r2SCAN+rVV10 predicts that the reaction Si-O + H2O → Si-OH + H-O of one molecule with one Si-O bond in Y2Si2O7 with an amorphous structure (attack at Si with 4 O nearest neighbors, breaking a typical 1.66 Å bond to O, which has 1 Si and 2 Y neighbors and bond angles of 99° and 126° with that bond) (remark: a learned potential made the glass; other bonds change too; rough, as the saddle's unstable mode wasn't resolved; a higher saddle may lie on the way) has a zero-point energy correction to the transition-state energy relative to the free gas and the empty glass of 0.11 eV.
rev-vdW-DF2//r2SCAN+rVV10 predicts that the removal of one surface atom as SiH4(g) on rearranged form of bare C54-TiSi2(001), after adsorbing 3.8 H per nm² (A = 1.57 nm² per surface cell) (remark: not checked against measurements; an upper bound) has a ΔE_removal at the most favorable site found, with any ligands drawn from the surface of 1.00 eV.
r2SCAN-D4//ωB97X-D3(BJ) gives the gas-phase dissociative ionization e⁻ + SiCl2(OMe) → SiCl(OMe) + Cl⁺ + 2 e⁻ (remark: not checked against measurements) a 0 K thermochemical threshold energy of 16.03 eV.
ωB97X-D3(BJ) gives gaseous Ru(CO)2(NH3) (name: amminedicarbonylruthenium) a zero-point energy of 1.515 eV.